| compound | space group | method | photon energy at which the direct absorption coefficient reaches 1 μm⁻¹ [eV] | calculated absorption onset energy minus bandgap [eV] | photon energy at which the direct absorption coefficient reaches 10 μm⁻¹ [eV] | direct optical absorption coefficient α at λ = 589 nm [per μm] | ideal PCE at 0.5 μm absorber thickness (direct transitions only) [%] |
|---|---|---|---|---|---|---|---|
| CaCdCoF6 | P-31c | r2SCAN+U shifted to the HSE06 gap | 5.74 | 1.35 | 7.20 | 0.00 | 0.0 |
| Bi25FeO39 | P1 | r2SCAN+U shifted to the HSE06 gap | 3.74 | 0.42 | 4.02 | 0.00 | 0.5 |
| Na₄Pd(PO₄)₂ | C2/m | r2SCAN shifted to the HSE06 gap | 4.20 | 0.05 | 5.44 | 0.00 | 0.0 |
| K2H2P2O6·2H2O | P21/c | r2SCAN shifted to the HSE06 gap | 7.08 | 0.24 | 7.54 | 0.00 | 0.0 |
| Ba₂SiSe₂S₂ | P2₁/m | r2SCAN+rVV10 shifted to the HSE06 gap | 4.03 | 0.32 | 4.33 | 0.00 | 0.1 |
| Sr₂LaBiO₆ | R3̄ | r2SCAN shifted to the HSE06 gap | 4.12 | 0.33 | 4.37 | 0.00 | 0.0 |
| Cs2SbHCl6 | Cm | r2SCAN+rVV10 shifted to the HSE06 gap | 4.23 | 0.32 | 4.33 | 0.00 | 0.0 |
| LiAg2SbCl6 | R3 | r2SCAN shifted to the HSE06 gap | 4.18 | 0.15 | 4.21 | 0.00 | 0.0 |
| La4MnSi3O13 | P63 | r2SCAN+U shifted to the HSE06 gap | 6.02 | 0.47 | 6.81 | 0.00 | 0.0 |
| RbBa₂V₂F₁₁ | I4/mmm | r2SCAN+U shifted to the HSE06 gap | 6.21 | 2.66 | 6.24 | 0.00 | 0.0 |
| Ag₃(PF₆)F₂ | C222 | r2SCAN+rVV10 shifted to the HSE06 gap | 3.35 | 0.11 | 5.74 | 0.00 | 1.9 |
| Ca₂(O₂)Cl₂ | C2/m | r2SCAN+rVV10 shifted to the HSE06 gap | 5.30 | 0.27 | 8.09 | 0.00 | 0.0 |
| Li₂CuPdF₆ | P1 | r2SCAN shifted to the HSE06 gap | 3.98 | 0.05 | 4.32 | 0.00 | 0.0 |
| Ba₂Cd(HPO₄)₂(H₂PO₄)₂ | P2₁/c | r2SCAN shifted to the HSE06 gap | 7.28 | 0.69 | 7.92 | 0.00 | 0.0 |
| Na₂AcNpCl₈ | P2/m | r2SCAN+rVV10 shifted to the HSE06 gap | 4.69 | 1.00 | 5.29 | 0.00 | 0.0 |
| GeNF | Cmc21 | r2SCAN+rVV10 shifted to the HSE06 gap | 4.66 | 0.18 | 6.21 | 0.00 | 0.0 |
| CsCdAsO₄ | R3̄ | r2SCAN shifted to the HSE06 gap | 4.93 | 0.82 | 5.29 | 0.00 | 0.0 |
| Sr2AgZnF8 | P-1 | r2SCAN shifted to the HSE06 gap | 3.74 | 0.68 | 5.00 | 0.00 | 0.3 |
| tribarium tungstate | P1̄ | r2SCAN shifted to the HSE06 gap | 4.63 | 0.35 | 5.02 | 0.00 | 0.0 |
| CaMnFeF₆ | P4₂nm | r2SCAN+U shifted to the HSE06 gap | 5.51 | 1.73 | 7.58 | 0.00 | 0.0 |
| KGdGeS₄ | P2₁ | r2SCAN+rVV10 shifted to the HSE06 gap | 3.63 | 0.21 | 4.00 | 0.00 | 0.8 |
| Tl₃PbCu₂F₉ | C2/m | r2SCAN shifted to the HSE06 gap | 3.80 | 0.07 | 4.74 | 0.00 | 0.2 |
| C₈H₇IO | Cc | r2SCAN+rVV10 shifted to the HSE06 gap | 3.80 | 0.02 | 3.82 | 0.00 | 0.3 |
| Fr₂NaCrH₆ | P3̄m1 | r2SCAN shifted to the HSE06 gap | 5.03 | 0.31 | 5.73 | 0.00 | 0.0 |